crystal, space group, method, result
Ga1 Nb1 O4, No. 12, r²SCAN, average phonon frequency of the Ga atoms 232 cm-1; average phonon frequency of the Nb atoms 277 cm-1; average phonon frequency of the O atoms 453 cm-1
B1 Ru1, No. 71, r²SCAN, average phonon frequency of the Ru atoms 221 cm-1; average phonon frequency of the B atoms 556 cm-1